Calculated properties

According to DFT-HSE06, W4C3 [Cmmm] has a calculated Eg of 0.0 eV.
At the DFT-r2SCAN level, Rb3RhF6 [R-3, #148] shows an elastic constant C11 of 54.98 GPa, an elastic constant C12 of 35.24 GPa, an elastic constant C13 of 25.70 GPa, an elastic constant C33 of 44.98 GPa, an elastic constant C44 of 8.09 GPa and a highest Γ-point phonon frequency of the simulation cell of 533.0 cm-1.
According to PET-OMat-S (machine-learned potential), Ba3CaZn4Ge4 [C2/m, #12] has a G_VRH of 26.27 GPa, an E_Hill of 64.81 GPa, a highest Γ-point phonon frequency of the simulation cell of 200.1 cm-1, a mixing enthalpy with respect to P63/mmc BaZnGe and P63/mmc CaZnGe of 16.64 meV/atom, a Poisson's ratio from the Hill-averaged bulk and shear moduli of 0.234 and a longitudinal acoustic velocity (polycrystalline average) of 3.833 km s⁻¹.
According to DFT-r2SCAN, K3Ag3BiP [R3m] has a formation enthalpy of -0.4 eV per atom.
According to MACE-MPA-0 (machine-learned potential), TaMo6 [R-3m, #166] (under biaxial strain of +1% in the (0001) plane) (remark: without LO-TO splitting) has an ω_max(Γ) of 224 cm-1.
At the DFT-r2SCAN level, Zr3SiSe [Cmcm] (+2.4% biaxial strain in the (001) plane, other dimensions held) shows a lowest zone-centre optic mode frequency (negative when imaginary) of 72.42 cm-1.
According to rMS-RPBEl, NbZn2Si [P4/mmm, #123] has a formation enthalpy of -0.1 eV per atom.
At the DFT-PBEsol level, Hg5Se3Te2 [Imm2, #44] shows a formation enthalpy of -0.2 eV per atom.
At the DFT-HSE06 level, CoAu2AgIn [P3m1, #156] shows a total magnetic moment per atom of 0.4 μ_B/atom.
According to DFT-HSE06, MgHg4Se5 [I-4, #82] has a calculated Eg of 0.6 eV.
According to DFT-PBEsol, Mg6SiAl [P4/mmm, #123] (remark: without LO-TO splitting) has an ω_max(Γ) of 282 cm-1.
According to DFT-r2SCAN, Cu2CdIn2Se3S2 [Cm, #8] has a lowest zone-centre optic mode frequency (negative when imaginary) of 36.87 cm-1.
At the DFT-PBEsol level, Nb2Cu [P4/nmm] shows a mean atomic volume of 16 A^3/atom.
According to DD-r²SCANH, Al3P2As [Imm2, #44] (at 1 GPa) has a calculated direct gap Eg,dir of 2.478 eV.
According to DFT-PBEsol, WZr2TiN2 [Amm2, #38] has a mean atomic volume of 14 A^3/atom.
According to DFT-PBEsol, Ca2Ag8ZnHg [P-6m2] (on the lattice of Sr2Ag8ZnHg) has a lowest zone-centre optic mode frequency (negative when imaginary) of 31.64 cm-1.